Compound & Symmetry & Case & Functional & Remark & Result \\
\hline
a-InGaZnO (In:Ga:Zn = 2:3:1) & - & In atom (bonded to 6 O at 2.10 to 2.30 Å), no defects, quench #5 & HSE06 on r2SCAN geometries & such values missed their lab check, which had only other elements; a learned potential made the glass & ¹¹⁵In quadrupolar coupling constant C_Q 237 MHz \\
Nb on W's site beside C on Se's site in free-standing monolayer 2H-WSe2 & - & - & r2SCAN+rVV10 & such values missed their lab check & trap level E$_t$ − E$_v$ (+/0) -0.21 eV; trap depth E$_c$ − E$_t$ (+/0) 1.91 eV; charge-state transition energy E(+1/0) on the absolute vacuum scale -5.56 eV; trap level E$_t$ − E$_v$ (0/-) 0.57 eV; trap depth E$_c$ − E$_t$ (0/-) 1.13 eV; charge-state transition energy E(0/-1) on the absolute vacuum scale -4.77 eV \\
a-InGaZnO (In:Ga:Zn = 1:1:4) & - & Zn atom (neighbours O at 1.90, 1.95, 2.01 and 2.06 Å; nearest metal Zn at 2.81 Å; 4.79 Å from the defect) at an O vacancy holding one H (charge 0; as H on metal; the missing O was bonded to 1 In and 2 Zn; nearest metals Zn at 1.6 Å, In at 2.1 Å, In at 2.5 Å, Ga at 3.0 Å and Zn at 3.0 Å) & LAK on r2SCAN geometries & not checked against measurements; a learned potential made the glass; the isotropic part lacks core polarization; this form is never the stable one in HSE06 & contact hyperfine coupling to the Zn-67 nucleus 12.4 MHz; ⁶⁷Zn hyperfine coupling A$_{xx}$ (smallest-magnitude principal value) 11.7 MHz; intermediate-magnitude principal component of the zinc-67 hyperfine interaction 11.9 MHz; largest-magnitude principal value of the ⁶⁷Zn hyperfine tensor 13.7 MHz \\
cubic RuSi & Pm-3m, cubic & vacancy-mediated migration of Pt, occupying the Si lattice site, associated with a missing Si atom & r²SCAN & this method missed its lab check; an upper bound & activation energy of diffusion at a fixed vacancy concentration 2.63 eV \\
reaction Ru(PhEt)(chd)* → Ru(chd)* + PhEt* on Ru(10-15) precovered with 5.9 CO per nm² & - & 1.69 nm² cell, PhEt: ethylbenzene, chd: 1,3-cyclohexadiene & harmonic transition-state theory on rev-vdW-DF2 & this method missed its lab check on clean surfaces' barriers; a bond is so stretched that an adsorbate may be little more than its pieces; an adsorbate's ring lies on the surface, and has nearly left its metal; may be too fast, as any rise to the separated fragments isn't counted & log10(k$_1$/s⁻¹), forward step, T = 200 °C 11.7; log10(k$_1$/s⁻¹), forward step, T = 300 °C 11.9; log10(k$_1$/s⁻¹), forward step, T = 400 °C 12.1 \\
substitutional N on the Si site with added H near the Si$_3$N$_4$/Si(001) interface & - & 4.3 angstroms inside the silicon from interface 1 & TASK & one site in one model; shallow levels aren't counted; the passivant doesn't stay bonded at the defect & stable defect charge state q from VBM to CBM of Si 0.00 e \\
gas-phase formation of Ta(NH$_2$)$_2$Br$_3$ and HBr from Ta(NH$_2$)Br$_4$ and NH$_3$ by protonolysis & - & - & ωB97X-D3(BJ) & - & ΔS$_{TS}$ (298 K, 1 bar, singlet, step 1 of 2, vs. separated reactants) -153.1 J/(mol K); zero-point energy contribution to the transition-state enthalpy relative to the separated reactants (singlet pathway, step 1 of 2) 6.2 kJ mol⁻¹ \\
quartz-type GeO$_2$ & - & Al-N pair (AlGe–NO), charge +1, spin 1/2, about C1 symmetry, nucleus: O with 1 Al at 1.70 Å and 1 Ge at 1.71 Å, 2.56 Å from the atom with the most spin & HSE06 & - & a$_{iso}$(¹⁷O) -18.2 MHz; A$_{dip}$(¹⁷O) (A∥ = A$_{iso}$ + 2A_dip) -2.52 MHz; C$_Q$(¹⁷O) -5.39 MHz; asymmetry parameter of the electric-field-gradient (EFG) tensor 0.48; integrated spin magnetization in the atom's Voronoi volume 0.015 electrons; atomic s spin population ρ$_s$ (PAW sphere) 0.002 electrons \\
2H-MoS$_2$ & P6$_3$/mmc, hexagonal & F-O pair (FS–OS), 2H polytype, at the measured lattice, charge 0, Cs symmetry, local vibrational mode: the highest of 4 & PBEsol & - & vibrational frequency in the harmonic approximation 526 cm⁻¹ \\
a-Ga$_2$O$_3$ & - & O atom (neighbours Ga at 1.80 Å (which has 4 O), Ga at 1.84 Å (4 O), Ga at 2.10 Å (5 O); 2.5 Å from the defect) at an O vacancy (charge 0; the missing O was bonded to 4 Ga; nearest metals Ga at 1.2 Å, Ga at 1.7 Å, Ga at 2.2 Å, Ga at 2.5 Å and Ga at 3.5 Å) & r2SCAN with a full core hole & such values missed their lab check; a learned potential made the glass & chemical shift of the O K absorption edge onset vs. the same atom with the defect absent -0.02 eV; shift in the center of gravity of the O K-edge absorption relative to the same atom without the defect -0.23 eV \\
bare TiO$_2$(110) in the rutile structure & - & ordered monolayer of the phosphonic acid C2H7O3P (R-PO(OH)2 → RPO3H* + H*, R = ethyl, H* on a surface anion) & rev-vdW-DF2 & not checked against measurements; sensitive to the slab's thickness; a small difference, which magnifies errors; at one density or more, not every molecule is bonded to the surface; at one density or more, a proton has passed between the heads, so the equation gives their average form; at one density or more, protons moved, so the layer isn't quite the equation's product & ΔE per added molecule (3.49 → 5.23 molecules/nm², ΔE < 0 favorable) -1.0 eV \\
HfN & Fm-3m & free-standing 1.69 nm thick (111) film, 13 atomic layers, both faces Hf-terminated, 300 K, current along [10-1] & PBEsol + non-self-consistent spin-orbit coupling on rescaled r2SCAN geometries & not checked against measurements; functionals differ widely on its moments & ballistic conductance per unit width G/W 16.7 G₀/nm; area-specific ballistic conductance G$_{bal}$/A 0.770 ×10¹⁵ S/m²; ballistic conductance per area normalized to the bulk value 0.671; conductivity ratio σ/σ$_{bulk}$ assuming equal, constant relaxation times 0.307 \\
the reaction SiBr2I2* → SiBrI2* + Br* on Mo/Si-terminated tetragonal MoSi2(110) & - & - & optB88-vdW//rev-vdW-DF2 & the same calculation in rev-vdW-DF2 missed its lab check; the barrier may be too low, as DFT didn't follow the whole path & transition-state energy relative to the adsorbed reactant 0.23 eV; TS energy vs. gas-phase reactant -2.77 eV \\
amorphous SiO2 with 4.1 OH per nm² & - & O atom (in C2H5OSb; bonded to C and Sb) of the adsorbed product of the step O-H* + O-Sb(OEt)2* → (O)2Sb(OEt)* + EtOH (earlier: Sb(OEt)3 binds at O-H and loses OEt as EtOH), coverage 0.69 per nm² & r2SCAN on r2SCAN+rVV10 geometries & one small patch, and a learned potential made the glass; the surface is metastable, as it has a lower form; the product may have lower forms & Bader effective charge of oxygen in the ground state -1.17 e \\
orthorhombic ZrO$_2$ & Pca2$_1$, orthorhombic & polar orthorhombic, axes b < c < a, uniaxial tension along [100], other stresses relaxed & RPBE & not checked against measurements; the functionals may not fail in the same way; the crystal gives way abruptly & engineering tensile strain at peak stress 2.1 % \\
reaction Rh(Me-amd)(CO)2* → Rh(CH3NC(CH3)NCH2)(CO)2* + H* on Rh(111) precovered with 1.9 Me-amd per nm² & - & 1.57 nm² cell, Me-amd: N,N'-dimethylacetamidinate & optB88-vdW//rev-vdW-DF2 & the same calculation in rev-vdW-DF2 missed its lab check on clean surfaces' barriers; it binds differently on the clean surface & TS energy shift, covered minus clean surface, gas-referenced 0.20 eV \\
amorphous InGaZnO4 of low density (5.24 g/cm³) & - & O atom (bonded to 1 In, 1 Ga and 2 Zn; to 1 In, 1 Ga and 1 Zn without the defect; 3.69 Å from the defect) at interstitial H (charge +1; as a hydroxyl; nearest metals Ga at 2.4 Å, Ga at 2.6 Å, In at 2.8 Å, In at 3.1 Å and Zn at 3.3 Å) & r²SCAN & such values missed their lab check; a learned potential made the glass; includes a lasting rearrangement of the glass & NQCC C_Q for ¹⁷O 3.26 MHz; EFG tensor asymmetry 0.22 \\
HF-covered tetragonal SrTiO$_3$(001), TiO$_2$-terminated, at 0.8 HF per nm², starting from the bare surface & - & surface area of 1.21 nm² per cell & r2SCAN+rVV10 & from a provisional projection & mean F-Ti ICOHP for added F bonded to 1 Ti -6.08 eV; average F–Ti ICOBI of added F atoms coordinated to 1 Ti 0.88 \\
orthorhombic HfO$_2$ & Pca2$_1$, orthorhombic & Mg dopant on a Hf site (MgHf), charge -1, spin 1/2, about C1 symmetry, nucleus: O with 1 Mg at 2.11 Å and 2 Hf at 2.24 to 2.26 Å, with the most spin & HSE06 & this charge is never the stable one; the electron may be partly the host's own & ¹⁷O A-tensor eigenvalue of smallest magnitude 78.1 MHz; intermediate-magnitude principal value of the ¹⁷O hyperfine tensor 79.4 MHz; ¹⁷O HFC principal value A$_{ii}$ (greatest in magnitude) -300 MHz; core-polarisation term of the isotropic ¹⁷O HFCC 107 MHz \\
gaseous Ge(dmamp) & - & name: (1-dimethylamino-2-methyl-2-propoxo)germanium & G0W0@ωB97X-D3(BJ)//ωB97X-D3(BJ) & not checked against measurements & E$_B$ of occupied level 25 (numbered from the HOMO, degenerate levels grouped) 24.6 eV; E$_B$ of occupied level 26 (numbered from the HOMO, degenerate levels grouped) 29.1 eV; E$_B$ of occupied level 27 (numbered from the HOMO, degenerate levels grouped) 29.1 eV; E$_B$ of occupied level 28 (numbered from the HOMO, degenerate levels grouped) 30.0 eV \\
a-Ga-Zn-O (cation ratio Ga:Zn = 1:1) & - & O atom (bonded to 1 Ga and 3 Zn; 3.84 Å from the defect) at interstitial H (charge +1; as a hydroxyl; nearest metals Ga at 2.3 Å, Zn at 2.4 Å, Zn at 2.5 Å, Ga at 2.7 Å and Ga at 2.8 Å) & r²SCAN & such values missed their lab check; a learned potential made the glass & NQCC C_Q for ¹⁷O 3.68 MHz; EFG tensor asymmetry 0.30 \\
orthorhombic RhSi & Pnma, orthorhombic & vacancy-mediated migration of Ir, Rh sublattice, paired with V_Rh, lattice parameters b < a < c, rich limits at the elemental references or the onset of spontaneous vacancy formation, other compounds not considered & PBEsol on r2SCAN geometries & the same calculation in r2SCAN missed its lab check; diffusion in real samples may be far faster & E$_a$ for diffusion, equilibrium c$_v$, Rh-rich 5.77 eV; E$_a$ for diffusion, equilibrium c$_v$, Si-rich 4.00 eV \\
rhombohedral LaAlO3 & R-3c & interstitial C, in the growth that favours it most, with chemical potentials relative to the elements of 0 eV for C & r2SCAN with HSE06 band edges & a lower state may be missing; not checked against measurements & charge-state +3 formation energy (E$_F$ at the VB maximum) -0.92 eV; charge-state +2 formation energy (E$_F$ at the VB maximum) 1.53 eV; charge-state +1 formation energy (E$_F$ at the VB maximum) 4.49 eV; charge-state 0 formation energy (E$_F$ at the VB maximum) 7.45 eV; charge-state -1 formation energy (E$_F$ at the VB maximum) 11.11 eV; charge-state -2 formation energy (E$_F$ at the VB maximum) 15.19 eV \\
otherwise clean Si(001)-2×1, with its top layer of Ge & - & reaction SiHCl* → SiH* + Cl* (decomposition of an adsorbed fragment; the group's Cl moves to a surface Ge atom that is three or more bonds from its site) bridging neighbouring atoms of two dimers in one row (Ge and Ge), 2.36 nm² cell & r2SCAN+rVV10 & the reference surface relaxed to a lower form & ZPE correction to E$_a$ -0.04 eV \\
wurtzite AlN & - & C-Li pair (CN–LiAl), charge -2, spin 1/2, about C3v symmetry, nucleus: Al with 1 C at 1.89 Å and 3 N at 1.89 to 1.94 Å, 1.89 Å from the atom with the most spin, mean of 3 alike & DD-PBE0 on HSE06 geometries & the isotropic part lacks core polarization & ²⁷Al Fermi contact coupling A$_{iso}$ -33.1 MHz; b(²⁷Al) = (A$_∥$ − A$_{iso}$)/2 1.80 MHz \\
mono-Cl-terminated Si(100)-(2×1) (one Cl bonded to each dimer atom) & - & etch step (*O)2(*SiCl)SiCl + Cl(g) → (*O)(*SiCl)SiCl2 + *O• (Cl• breaking the Si-O back bond, from the Si side; O inserted in two of its back bonds), surface area of 1.18 nm² per cell & r2SCAN+rVV10 & its electronic state is in doubt; other bonds change too; the saddle covers only a later part of the step & interatomic Si-Cl distance in the activated complex (bond made by the reaction) 2.06 Å; Si-O separation at the saddle point (bond broken in the reaction) 1.81 Å; lower limit of the imaginary vibrational frequency at the transition state 154 cm⁻¹ \\
second transition state in the aqueous cleavage of the Si-C bond of Si(OH)2F-CH3 (a cluster model of a low-k organosilicate) by water (helped by ethylenediamine) & - & 3 further explicit waters, etchant at 1 mol/L, associative path; at this point: Si-C breaks and 2 H transfers & B3LYP-D4/C-PCM & - & Si–C distance to the leaving group 2.640 Å; imaginary-mode frequency ν$_i$ (magnitude) 936 cm⁻¹ \\
reaction MoO$_2$F$_2$ + (CH$_3$)$_3$CNH$_2$ → MoO$_2$((CH$_3$)$_3$CNH)F + HF in the gas phase & - & - & transition-state theory with Eckart tunneling on r2SCAN-D4//ωB97X-D3(BJ) & the same calculation in ωB97M-V missed its lab check on rates & log₁₀ of the rate coefficient in cm³ molecule⁻¹ s⁻¹ at 100 °C in the high-pressure limit -17.7; log₁₀ of the rate coefficient in cm³ molecule⁻¹ s⁻¹ at 200 °C in the high-pressure limit -17.2; log₁₀ of the rate coefficient in cm³ molecule⁻¹ s⁻¹ at 300 °C in the high-pressure limit -16.9; log₁₀ of the rate coefficient in cm³ molecule⁻¹ s⁻¹ at 400 °C in the high-pressure limit -16.6 \\
reactant adduct in the vapor-phase ligand-exchange step GaH(CH$_3$)$_2$ + BH$_3$ → GaH$_2$(CH$_3$) + BH$_2$CH$_3$ & - & 2S+1 = 1 & ωB97X-D3(BJ) & - & distance between the B and C atoms that become bonded in the reaction 3.50 Å; Mayer bond order for the boron–carbon bond established in the course of the reaction 0.00 \\
the reactant complex of the gas-phase oxidative addition NbHCp2 + N2H4 → NbH(NH2)2Cp2 & - & triplet & ωB97X-D3(BJ) & - & length of the nitrogen–nitrogen bond that breaks during the reaction 1.43 Å; Mayer index for the N–N bond that undergoes scission 1.11; r(Nb–N) for the shorter of the bonds formed in the reaction 3.75 Å; Mayer BO of the shorter Nb-N bond created by the reaction 0.03; Nb-N distance, longer of the reaction's new bonds 3.96 Å; Mayer BO of the longer Nb-N bond created by the reaction 0.00 \\
hexagonal La2O3 & P-3m1 & F on O's site next to Zr on La's site, charge +1, spin 1/2, on the O site with 6 La at a mean 2.73 Å, about C1 symmetry, nucleus: F with 5 La at 2.62 to 2.92 Å and 2 O at 2.95 to 3.00 Å, part of the defect, 3.32 Å from the atom with the most spin & HSE06 & in a test radical the isotropic part was over 25% off the all-electron value & isotropic part of the fluorine-19 hyperfine coupling 11.7 MHz; anisotropic ¹⁹F hyperfine constant b (A∥ = a + 2b) 2.14 MHz \\
InSb (space group F-43m) doped with 4.5×10²⁰ cm⁻³ Si occupying 3.12% of the Sb sublattice & - & periodic impurity array (q = 0), undoped r2SCAN+rVV10 latt. params., w/o SOC & LAK on r2SCAN geometries & not checked against measurements & E$_{VBM}$ − E$_F$ of the pure host at equal hole concentration with a homogeneous compensating background charge 0.198 eV \\